BaCu4Zn9 (I4/mcm); DFT (r2SCAN); mean Bader basin volume V_Bader of Ba: 24.8 Å^3; mean Bader basin volume V_Bader of Cu: 14.8 Å^3; mean Bader basin volume V_Bader of Zn: 14.7 Å^3
Zr3Pt2AuAl3 (P-62m); DFT (r2SCAN); mean Bader basin volume V_Bader of Zr: 14.1 Å^3; mean Bader basin volume V_Bader of Pt: 30.9 Å^3; mean Bader basin volume V_Bader of Au: 32.5 Å^3; mean Bader basin volume V_Bader of Al: 8.6 Å^3
η-phase (Nb3Ni2Si); DFT (r2SCAN); mean Bader basin volume V_Bader of Nb: 16.2 Å^3; mean Bader basin volume V_Bader of Ni: 12.7 Å^3; mean Bader basin volume V_Bader of Si: 13.0 Å^3
Ni6AuZn5 (P2/m); DFT (r2SCAN); mean Bader basin volume V_Bader of Ni: 11.8 Å^3; mean Bader basin volume V_Bader of Au: 17.4 Å^3; mean Bader basin volume V_Bader of Zn: 11.2 Å^3
AgBi3O6 (P21/c); DFT (r2SCAN); mean Bader basin volume V_Bader of Ag: 17.9 Å^3; mean Bader basin volume V_Bader of Bi: 16.4 Å^3; mean Bader basin volume V_Bader of O: 13.5 Å^3
SrCaAu2 (Amm2); DFT (r2SCAN); mean Bader basin volume V_Bader of Sr: 20.0 Å^3; mean Bader basin volume V_Bader of Ca: 15.7 Å^3; mean Bader basin volume V_Bader of Au: 37.0 Å^3
WNiPd (Cmcm); DFT (r2SCAN); mean Bader basin volume V_Bader of W: 14.2 Å^3; mean Bader basin volume V_Bader of Ni: 11.4 Å^3; mean Bader basin volume V_Bader of Pd: 14.8 Å^3
Li6CuF12 (R-3); DFT (r2SCAN); mean Bader basin volume V_Bader of Li: 3.0 Å^3; mean Bader basin volume V_Bader of Cu: 6.0 Å^3; mean Bader basin volume V_Bader of F: 13.7 Å^3
K5InI6 (C2/m); r2SCAN+rVV10; mean Bader basin volume V_Bader of K: 22.9 Å^3; mean Bader basin volume V_Bader of In: 33.4 Å^3; mean Bader basin volume V_Bader of I: 60.9 Å^3
PdZrTe3 (P21/m); r2SCAN+rVV10; mean Bader basin volume V_Bader of Pd: 19.7 Å^3; mean Bader basin volume V_Bader of Zr: 14.8 Å^3; mean Bader basin volume V_Bader of Te: 34.2 Å^3
MgNiGa4O8 (R3m); r2SCAN+U; mean Bader basin volume V_Bader of Mg: 5.1 Å^3; mean Bader basin volume V_Bader of Ni: 8.4 Å^3; mean Bader basin volume V_Bader of Ga: 7.5 Å^3; mean Bader basin volume V_Bader of O: 12.5 Å^3
V4Ru4Pt5 (I4/m); DFT (r2SCAN); mean Bader basin volume V_Bader of V: 9.4 Å^3; mean Bader basin volume V_Bader of Ru: 15.0 Å^3; mean Bader basin volume V_Bader of Pt: 17.2 Å^3
Ba2Ir2Si2B (C2/m); DFT (r2SCAN); mean Bader basin volume V_Bader of Ba: 27.0 Å^3; mean Bader basin volume V_Bader of Ir: 27.0 Å^3; mean Bader basin volume V_Bader of Si: 20.3 Å^3; mean Bader basin volume V_Bader of B: 11.2 Å^3
Zr2MnIr (P4/mmm); DFT (r2SCAN); mean Bader basin volume V_Bader of Zr: 14.3 Å^3; mean Bader basin volume V_Bader of Mn: 17.6 Å^3; mean Bader basin volume V_Bader of Ir: 25.2 Å^3
Sr4SbP2 (I-42d); r2SCAN+rVV10; mean Bader basin volume V_Bader of Sr: 20.4 Å^3; mean Bader basin volume V_Bader of Sb: 49.1 Å^3; mean Bader basin volume V_Bader of P: 40.9 Å^3
Fe5Co4 (I4/mmm); DFT (r2SCAN); mean Bader basin volume V_Bader of Fe: 11.2 Å^3; mean Bader basin volume V_Bader of Co: 11.7 Å^3
CdI2-type CoBr2; r2SCAN+U+rVV10; mean Bader basin volume V_Bader of Co: 11.4 Å^3; mean Bader basin volume V_Bader of Br: 31.3 Å^3
Ni2MnTe3 (C2/m); DFT (r2SCAN); mean Bader basin volume V_Bader of Ni: 14.1 Å^3; mean Bader basin volume V_Bader of Mn: 12.7 Å^3; mean Bader basin volume V_Bader of Te: 30.9 Å^3
C14H18N6 (P-1); r2SCAN+rVV10; mean Bader basin volume V_Bader of C: 7.2 Å^3; mean Bader basin volume V_Bader of H: 6.5 Å^3; mean Bader basin volume V_Bader of N: 14.0 Å^3
NiTiS2 (Pnma); DFT (r2SCAN); mean Bader basin volume V_Bader of Ni: 11.2 Å^3; mean Bader basin volume V_Bader of Ti: 9.2 Å^3; mean Bader basin volume V_Bader of S: 20.4 Å^3
AgBSe2 (P21); DFT (r2SCAN); mean Bader basin volume V_Bader of Ag: 21.7 Å^3; mean Bader basin volume V_Bader of B: 8.7 Å^3; mean Bader basin volume V_Bader of Se: 30.1 Å^3
Au2AlSn (R-3m); DFT (r2SCAN); mean Bader basin volume V_Bader of Au: 25.3 Å^3; mean Bader basin volume V_Bader of Al: 6.7 Å^3; mean Bader basin volume V_Bader of Sn: 21.1 Å^3
RbAg2IBr6 (P1); r2SCAN+rVV10; mean Bader basin volume V_Bader of Rb: 29.4 Å^3; mean Bader basin volume V_Bader of Ag: 23.1 Å^3; mean Bader basin volume V_Bader of I: 31.7 Å^3; mean Bader basin volume V_Bader of Br: 35.8 Å^3
Y4NiSe2S (P2/m); DFT (r2SCAN); mean Bader basin volume V_Bader of Y: 16.0 Å^3; mean Bader basin volume V_Bader of Ni: 29.1 Å^3; mean Bader basin volume V_Bader of Se: 31.8 Å^3; mean Bader basin volume V_Bader of S: 27.6 Å^3
TlSnIF2 (P21/m); r2SCAN+rVV10; mean Bader basin volume V_Bader of Tl: 29.3 Å^3; mean Bader basin volume V_Bader of Sn: 25.0 Å^3; mean Bader basin volume V_Bader of I: 47.1 Å^3; mean Bader basin volume V_Bader of F: 15.0 Å^3
Na6ZnBr8 (Fm-3m); r2SCAN+rVV10; mean Bader basin volume V_Bader of Na: 9.4 Å^3; mean Bader basin volume V_Bader of Zn: 11.9 Å^3; mean Bader basin volume V_Bader of Br: 40.4 Å^3
LaYNi2 (Amm2); DFT (r2SCAN); mean Bader basin volume V_Bader of La: 23.4 Å^3; mean Bader basin volume V_Bader of Y: 17.3 Å^3; mean Bader basin volume V_Bader of Ni: 22.1 Å^3
Cs2Cu3VF12 (Cm); r2SCAN+U; mean Bader basin volume V_Bader of Cs: 37.9 Å^3; mean Bader basin volume V_Bader of Cu: 9.0 Å^3; mean Bader basin volume V_Bader of V: 6.4 Å^3; mean Bader basin volume V_Bader of F: 14.5 Å^3
Ge5SbTe4 (I4/mmm); r2SCAN+rVV10; mean Bader basin volume V_Bader of Ge: 20.1 Å^3; mean Bader basin volume V_Bader of Sb: 28.8 Å^3; mean Bader basin volume V_Bader of Te: 31.5 Å^3
V4C2As (Pnma); DFT (r2SCAN); mean Bader basin volume V_Bader of V: 9.3 Å^3; mean Bader basin volume V_Bader of C: 11.1 Å^3; mean Bader basin volume V_Bader of As: 18.6 Å^3
CrCuGa2 (P4/mmm); DFT (r2SCAN); mean Bader basin volume V_Bader of Cr: 11.7 Å^3; mean Bader basin volume V_Bader of Cu: 13.5 Å^3; mean Bader basin volume V_Bader of Ga: 15.0 Å^3
KNiRuCl6 (P312); r2SCAN+U+rVV10; mean Bader basin volume V_Bader of K: 21.8 Å^3; mean Bader basin volume V_Bader of Ni: 10.1 Å^3; mean Bader basin volume V_Bader of Ru: 13.4 Å^3; mean Bader basin volume V_Bader of Cl: 28.8 Å^3